Formula; Space group; Method; Remark; Result
thallium bromide (100) [Pm-3m]/CZTS(100) [I-4] heterojunction; -; r2SCAN+rVV10 with HSE06 band edges; -; "valence band offset E_v(TlBr) − E_v(Cu2ZnSnS4) -0.475 eV; conduction band offset E_c(TlBr) − E_c(Cu2ZnSnS4) 0.0463 eV"
indium nitride (0001)A [P63mc] deposited on cesium oxide (0001) [R-3m]; -; r2SCAN+rVV10; -; "W_sep 0.555 J m-2; closest atomic contact across the interface 3.34 Å; interface dipole barrier 2.66 eV"
YGe3(010) [Cmcm] deposited on gold(110) [Fm-3m], coincidence cell 3; -; r2SCAN+rVV10; -; "W_sep 3.03 J m-2; closest atomic contact across the interface 2.63 Å; ΔΦ (YGe3 relative to Au) -2.47 eV"
calcium oxide (100) [Fm-3m] deposited on Cu3VS4(100) [P-43m]; -; r2SCAN+rVV10; -; closest atomic contact across the interface 1.84 Å
molybdenum(110) [Im-3m]/IGZO(11-20) [R3m] stack; -; r2SCAN+rVV10 with HSE06 band edges; this method failed a lab check: a barrier's change between two metals on one substrate; "E_c − E_F at the interface -0.123 eV; E_F − E_v at the interface 3.11 eV"
HfSSe on PtTe2; -; HSE06 with r2SCAN's spin-orbit shift; unreliable, as it has next to no gap; "calculated band gap of PtTe2 0.646 eV; calculated band gap of HfSSe 1.41 eV"
junction between Zn0.5625Cd0.4375Se and In0.8125Ga0.1875As0.375P0.625 (substrate: InP(110)); -; HSE06 with spin–orbit coupling; -; "valence band offset E_v(Zn0.5625Cd0.4375Se) − E_v(In0.8125Ga0.1875As0.375P0.625) -0.634 eV; calculated band gap of Zn0.5625Cd0.4375Se 1.76 eV; calculated band gap of In0.8125Ga0.1875As0.375P0.625 1.05 eV"
silver tetrafluoroaurate (110) [I4/mcm]/silver indium sulfide (110) [I-42d] heterojunction; -; r2SCAN+rVV10 with HSE06 band edges; -; "valence band offset E_v(AgAuF4) − E_v(AgInS2) -1.17 eV; conduction band offset E_c(AgAuF4) − E_c(AgInS2) -0.327 eV"
Cu3Al on amorphous Al2O3; -; r2SCAN with HSE06 band edges; "a learned potential made the glass; doubtful"; E_F − E_v at the interface 4.23 eV
aluminum(111) [Fm-3m] deposited on boron suboxide (0001) [R-3m], coincidence cell 2; -; r2SCAN+rVV10; -; "closest atomic contact across the interface 2.43 Å; interface dipole barrier -0.551 eV"
P-3m1 CaMg2Sb2(0001) on Fd-3m Si(111), fit 2; -; r2SCAN+rVV10; -; closest atomic contact across the interface 2.66 Å
silver(001) on β-YF3-structured yttrium fluoride (111); -; r2SCAN+rVV10; -; interfacial distance 2.08 Å
Hf3Al3C5(0001) [P63/mmc] deposited on gallium selenide (0001) [P-6m2], coincidence cell 2; -; r2SCAN+rVV10; -; "closest atomic contact across the interface 2.46 Å; interface dipole barrier -1.24 eV"
nickel monoaluminide (110) on rhombohedral perovskite-structured lanthanum aluminate (11−20); -; r2SCAN+rVV10; this method failed a lab check: a work of adhesion's change between two substrates; "W_sep 1.10 J m-2; work of adhesion W_ad (at most 2γ_metal) 1.10 J m-2; equilibrium wetting angle θ_eq 117 deg"
PtS2 on BiOI; -; r2SCAN+rVV10 with HSE06 band edges; -; conduction band offset E_c(PtS2) − E_c(BiOI) 0.523 eV
orthorhombic Mg4TiN4; Cmcm, No. 63; an optimally tuned hybrid (PBE-based); -; "calculated difference between the minimum direct gap and the fundamental gap with the optimally tuned hybrid functional 0.02 eV; optimally tuned α_SR 20.1 %; spread of the Wannier function used for tuning 1.56 Å²"
cubic In4BiAs3; P-43m, No. 215; DFT (r2SCAN); -; "r²SCAN work of adhesion W_ad with MgO(001) 0.12 J m-2; wetting ratio on MgO(001) (r2SCAN) 0.13"
zinc oxide (11-20) [P63mc] deposited on gallium oxide (01-12) [R-3c]; -; r2SCAN+rVV10; -; "W_sep 2.69 J m-2; closest atomic contact across the interface 1.89 Å; interface dipole barrier -0.532 eV"
alumina with a Cr3Ir metal gate; -; DFT (r2SCAN); a learned potential made the glass; "Φ_m of the separated electrode 4.29 eV; rigid work of separation 2.38 J m-2"
monolayer WSSe (S side down) on ZrSiSe; -; r2SCAN+rVV10; -; "unrelaxed W_sep 0.292 J m-2; interlayer distance 3.37 Å; contact work function 4.91 eV; change in vacuum level upon adsorption of the 2D material -0.643 eV"
digallium pentatelluride (101) [I4/m]/silver gallium sulfide (110) [I-42d] heterojunction; -; r2SCAN+rVV10 with HSE06 band edges; -; "valence band offset E_v(Ga2Te5) − E_v(AgGaS2) 0.658 eV; conduction band offset E_c(Ga2Te5) − E_c(AgGaS2) -0.118 eV"
zinc chloride (010) [Pna21] deposited on molybdenum ditelluride (0001) [P63/mmc]; -; r2SCAN+rVV10; -; "W_sep 0.199 J m-2; closest atomic contact across the interface 3.71 Å; interface dipole barrier 0.124 eV"
aluminum antimonide (110) [F-43m]/arsenic triselenide (010) [P21/c] heterojunction; -; r2SCAN+rVV10 with HSE06 band edges; -; "valence band offset E_v(AlSb) − E_v(As2Se3) 0.756 eV; conduction band offset E_c(AlSb) − E_c(As2Se3) 0.345 eV"
Fm-3m Yb(110) on Pnma PtSi(101), fit 2; -; r2SCAN+rVV10; -; "W_sep 3.08 J m-2; closest atomic contact across the interface 2.82 Å; ΔΦ (Yb relative to PtSi) -2.24 eV"
Fm-3m Au(111) on R-3m NaHoS2(0001); -; r2SCAN+rVV10 with HSE06 band edges; "this method failed a lab check: a barrier's change between two metals on one substrate; 4f levels left out"; "E_c − E_F at the interface 2.68 eV; E_F − E_v at the interface 0.430 eV"
neodymium oxybromide (001) [P4/nmm] deposited on zinc diselenide (100) [Pa-3]; -; r2SCAN+rVV10; -; "W_sep 0.203 J m-2; closest atomic contact across the interface 3.42 Å; interface dipole barrier -0.129 eV"
platinum(110) [Fm-3m] deposited on lead titanate (110) [Pm-3m], coincidence cell 4; -; r2SCAN+rVV10; -; "closest atomic contact across the interface 2.04 Å; interface dipole barrier 1.89 eV"
monoclinic Mg2Ge2AsP3; C2, No. 5; DFT (r2SCAN); -; net magnetic moment μ 0.0 μB per atom
SrAg5(0001) [P6/mmm] deposited on tungsten disulfide (0001) [P63/mmc]; -; r2SCAN+rVV10; -; "closest atomic contact across the interface 2.66 Å; interface dipole barrier -0.0313 eV"
orthorhombic Sc3CuSi2; Pnma, No. 62; DFT (r2SCAN); -; first-step mass gain due to Ni uptake 28.8 %
calcium titanate (100) [Pnma] deposited on zinc sulfide (110) [F-43m]; -; r2SCAN+rVV10; -; "W_sep 1.11 J m-2; closest atomic contact across the interface 2.01 Å; interface dipole barrier -1.50 eV"
Ti2AlN MAX phase; -; DFT (r2SCAN); -; mean atomic volume 13 A^3/atom